Computed values

| Formula | Functional | Remark | Adatom–Cr bond length (shortest) at the most stable site [Å] | Height above the topmost atom of the clean surface at the most stable adsorption site [Å] | Bader charge in the most favourable adsorption site [e] | Magnitude of the adatom's Hirshfeld magnetic moment (spin only) at the lowest-energy site [μB] |
|---|---|---|---|---|---|---|
| single Co adatom on Ta(110) with Cr in a quarter of its top layer | DFT (PBEsol) | functionals disagree on its spin; the added element's arrangement is assumed | 2.16 | 1.44 | -0.63 | 0.03 |